First-principles data

r2SCAN+rVV10 on rev-vdW-DF2 geometries gives an ordered monolayer of the phosphonic acid C6H7O3P (R-PO(OH)2 → RPO3H* + H*, R = phenyl, H* on a surface anion) on bare Ga2O3(010) in its β phase (remark: not checked against measurements; the uncoated surface has a lower, rebuilt form; a small difference, which magnifies errors; at one density or more, protons moved, so the layer isn't quite the equation's product; at one density or more, includes a rearrangement of the surface) a ΔE per added molecule (1.46 → 2.91 molecules/nm², ΔE < 0 favorable) of -4.2 eV and a ΔE per added molecule (2.91 → 4.37 molecules/nm², ΔE < 0 favorable) of -2.3 eV.
GGA-PBEsol predicts that polar orthorhombic (Pca21) Hf0.5Zr0.5O2 with Ba on 3.12% of the cation sites and compensating vacancies on 1.56% of the O sites ((001) film at -3% biaxial strain, one quasi-random Zr16Hf15BaO63 cell, lowest unconstrained path found for polarization reversal in 32 formula units) (remark: not checked against measurements; the path passes a structure below both polar states) has a switching barrier E_b of 23.4 meV per formula unit.
r2SCAN+rVV10 on rev-vdW-DF2 geometries predicts that an ordered monolayer of C6H6O (R-OH → RO* + ½ H2, R = phenyl) on clean Au(111) single-crystal surface (3.43 molecules per nm², 1 per cell) (remark: not checked against measurements; without the herringbone reconstruction) has a per-molecule reaction energy ΔE_r (from the uncoated surface and gaseous reactant, ΔE_r < 0 favorable) of 0.28 eV and a work function of the unfunctionalized surface of 5.28 eV.
LAK on r2SCAN geometries gives an O atom (bonded to 2 Ga and 2 Zn; 2.72 Å from the defect) at interstitial H (charge +1; as a hydroxyl; nearest metals Zn at 2.4 Å, Ga at 2.5 Å, In at 2.7 Å, Zn at 2.8 Å and Zn at 2.9 Å) in amorphous multicomponent oxide with In, Ga and Zn cations in a mole ratio of 1:2:1 (remark: such values missed their lab check; a learned potential made the glass) a ¹⁷O quadrupolar coupling constant C_Q of 2.22 MHz.
LAK on r2SCAN geometries gives an O atom (bonded to 3 In; 3.47 Å from the defect) at interstitial H (charge -1; as a hydroxyl; nearest metals In at 2.6 Å, In at 2.7 Å, In at 2.9 Å, In at 3.2 Å and In at 3.2 Å) in amorphous In2O3 (remark: such values missed their lab check; a learned potential made the glass; metals trap two of the electrons, and in HSE06 such forms are almost never as stable as charge +1; includes a lasting rearrangement of the glass) a ¹⁷O quadrupolar coupling constant C_Q of 3.82 MHz.
PBEsol at r2SCAN's lattice predicts that fluorine at an interstitial site adjacent to a silicon substitutional on gallium in wurtzite gallium nitride (charge 0, Cs symmetry) (remark: further local modes may be missing) has a F–Si bond length at the defect of 1.800 Å.
r2SCAN ΔSCF on r2SCAN+rVV10 geometries gives a surface Ta atom (bonded to H and 3 N, and to Si of the adsorbate; level with the adsorbate-free surface's top heavy atom) beside reacted SiMe3(NMe2) (split into C4H12NSi (on Ta), CH2 (on Ta) and H (on Ta)) on bare θ-TaN(0001), ending in Ta (coverage 1.12 per nm²) (remark: its lab check passed, but had no case like this; the surface is metastable, as it has a lower form; other products may be lower) a ΔE_B(Ta 4f7/2) relative to the substrate line of -0.91 eV, an initial-state contribution to the substrate-referenced tantalum 4f7/2 binding-energy shift of -0.49 eV and a final-state term of ΔE_B(Ta 4f7/2) relative to the substrate peak of -0.42 eV.
PBEsol on rescaled r2SCAN geometries gives one additional Ar atom incorporated in an amorphous MoN matrix (in one cell, at the most stable site, with nearby atoms N 2.45, N 2.64, Mo 2.68, N 2.71, Mo 2.72, N 2.79, Mo 3.03, Mo 3.08, Mo 3.14, Mo 3.35, Mo 3.37, Mo 3.42 Å away, without zero-point energy) (remark: not checked against measurements; a site's energy may be too low, if the glass itself settled; a most stable site has a host atom moved to another place, and a lower one may have been missed; a learned potential made the glass) an E_s at the lowest-energy site per atom, relative to gas-phase Ar of 4.02 eV.
r²SCAN predicts that an osmium substitutional on silicon in TiSi (titanium monosilicide) in #62 (rich limits set by the pure elements or spontaneous vacancies, ignoring other compounds) (remark: not checked against measurements) has a dissolution energy of Os from bulk Os (Ti-rich) of 0.10 eV and a dissolution energy of Os from bulk Os (Si-rich) of 1.71 eV.
rev-vdW-DF2 gives the band of the umbrella of CH3 bonded to Si (3 modes per cell) at the reacting site after the step O-H* + SiMe3(NMe2) → O-SiMe3* + HNMe2 on Si0.5Ge0.5(100), with OH on each dimer's Si and H on its Ge, on alternate sides of the row (1.2 nm² cell) (remark: not checked against measurements; one random arrangement of the alloy; the product may have lower forms) an infrared band strength per cell for out-of-plane polarisation of 28 km/mol.
rev-vdW-DF2//r2SCAN+rVV10 predicts that the reaction Sn* + 4 F* + 2 CO(g) → Sn vacancy + SnF4(CO)2(g) at a top Sn atom (originally bonded to 6 F) on (001) SnF4 (1.65 nm² cell) (remark: not checked against measurements) has an energy change of the overall reaction per etched atom of 2.84 eV.
r²SCAN gives boron trapped by the vanadium vacancy in VSi2 (vanadium disilicide) in #180 (B next to 4 Si and 3 V) a minimum B-Si distance of 1.93 Å, a minimum B-V distance of 2.42 Å, an offset of the boron atom from the closest occupied silicon site (perfect-crystal position) of 1.59 Å and an off-centre distance of B from the nearest V vacancy site of 2.6 Å.
r2SCAN ΔSCF on r2SCAN+rVV10 geometries predicts that a surface Ta atom (bonded to 10 Ta, and to 2 C and O of the adsorbate; level with the adsorbate-free surface's top heavy atom) beside the adsorbed product of the step Mo(CO)6 → Mo(CO)5* + CO* on uncovered (110) face of tantalum (coverage 0.81 per nm²) (remark: its lab check passed, but had no case like this; the product may have lower forms) has an E_B(Ta 4f7/2) (E_F = 0, calibrated to one experimental line) of 22.15 eV, a ΔE_B(Ta 4f7/2) relative to the substrate line of 0.58 eV, an initial-state contribution to the substrate-referenced tantalum 4f7/2 binding-energy shift of 0.46 eV and a final-state term of ΔE_B(Ta 4f7/2) relative to the substrate peak of 0.12 eV.
r²SCAN predicts that a vanadium substitutional on silicon adjacent to a gallium substitutional on silicon in 4H-silicon carbide in #186 (in its lowest form at each charge) (remark: not checked against measurements) has a lowest principal value of the force dipole tensor at defect charge q = 0 (positive when it dilates the crystal) of 5.4 eV, an intermediate eigenvalue of the elastic dipole tensor in charge state 0 (positive for lattice expansion) of 10.1 eV and a highest principal component of the elastic dipole tensor, P_max (charge state 0, positive for expansion of the host) of 11.0 eV.
rev-vdW-DF2 gives H2 adsorbed on Al-terminated Al3Ti(110) precovered with 6.4 I per nm² (1.4 nm² cell) (remark: this method missed its lab check on clean surfaces; the layer has a lower arrangement that the search missed) an adsorption energy (negative values indicate binding) of -0.06 eV and a weakening of adsorption relative to the clean surface (positive if weaker) of 0.00 eV.
optB86b-vdW on r2SCAN geometries gives platinum diffusing by the vacancy mechanism in Al3Ni2 in #164 (on Ni's site, paired with a vacancy of Ni) (remark: the same calculation in r2SCAN missed its lab check) an activation energy for diffusion with a frozen-in vacancy concentration of 2.47 eV.
harmonic transition-state theory on rev-vdW-DF2 gives the reaction Si(CH3)2* → SiCH3* + CH3* on Pt(111) (remark: this method missed its lab check on barriers) a lg(k_fwd/s⁻¹) at 200 °C of 8.1, a lg(k_fwd/s⁻¹) at 300 °C of 8.7, a lg(k_fwd/s⁻¹) at 400 °C of 9.2 and a log10 of the reverse rate constant in s⁻¹ at 300 °C, per site at unit coverages of 4.5.
r2SCAN+rVV10 predicts that Fe_4 adsorbed on pristine β-Si3N4(0001) (lowest heaped or upright form) (remark: an atom lies within the surface; the surface is metastable, as it has a lower form) has a minimum Fe–Fe distance within the cluster of 2.44 Å, a shortest adsorbate–N(surface) distance of 1.95 Å, a cluster net charge from Bader analysis of 2.27 e, a net Hirshfeld spin moment of the cluster of 13.4 μ_B and a cluster/support interaction energy with the isolated cluster kept at its adsorbed geometry (positive for attraction) of 11.18 eV.
DD-RSH-CAM gives ruthenium at an interstitial site in rhombohedral barium titanate (remark: a lower state may be missing; a further charge may be stable; this method missed its lab check) a minimum stable charge state of 0.00 e.
r²SCAN gives one additional N atom incorporated in an amorphous Ir45Ta55 matrix (mean over cells, without zero-point energy) (remark: not checked against measurements; a learned potential made the glass) a solution energy per atom at the most stable site relative to N2 gas of -2.61 eV.
GGA-PBEsol gives the band of the Si-O stretch of O bonded to C and Si (mixed with the symmetric Si-O stretch of O bonded to two Si; O-C stretch of CH3 bonded to O; 2 modes per cell) at the reacting site after the step O-H* + Si(nPr)(OMe)3 → O-Si(OMe)3* + C3H8 on a-SiO2 surface at a coverage of 4.1 OH/nm² (1.5 nm² cell) (remark: such values missed their lab check in r2SCAN+rVV10; one small patch, and a learned potential made the glass; the product may have lower forms) an intensity-weighted band centre (harmonic) of 792 cm-1.
HSE06-D3(BJ)//r2SCAN+rVV10 predicts that the reaction O-Zr(C5H5)(NMe2)2* → O-ZrH(C5H5)(NMe2)* + MeN=CH2 (β-hydride elimination; following O-H* + ZrCp(NMe2)3 → O-Zr(C5H5)(NMe2)2* + HNMe2; the grafted Zr is bonded to two O of the surface) on hydroxylated monoclinic ZrO2(-111) with 4.5 bridging OH/nm² (1.33 nm² cell) (remark: not checked against measurements; a lower path may exist; the saddle may be that of another motion) has a forward reaction barrier, E_a,fwd of 2.33 eV and a reverse barrier height with respect to the products in their adsorbed state of 1.43 eV.
r2SCAN+rVV10 gives Mn5 cluster on Ag(111) (unreacted with the surface) (remark: this method missed its lab check) a ΔE(upright or heaped − flat-lying) of 0.51 eV.
r2SCAN with a full core hole gives an O atom (of a hydroxyl; neighbours Ga at 1.86 Å (which has 4 O), Ga at 1.96 Å (5 O); H at 0.982 Å; 0.98 Å from the defect) at interstitial H (charge +1; as a hydroxyl; nearest metals Ga at 2.3 Å, Ga at 2.4 Å, Ga at 2.5 Å, Ga at 2.8 Å and Ga at 3.4 Å) in amorphous In-Ga oxide (In:Ga = 1:5) (remark: such values missed their lab check; a learned potential made the glass; includes a lasting rearrangement of the glass) an O K-edge onset energy relative to that of the same atom in the defect-free cell of 1.24 eV and an O K-edge XANES centroid shift (same atom, with defect minus without) of 0.73 eV.